Simulation summary

Crystal	Space group	Case	Method	Computed band gap [eV]
CdAl2HfO6	P-6m2	on the lattice of CdGa2HfO6	DFT-r2SCAN	0.0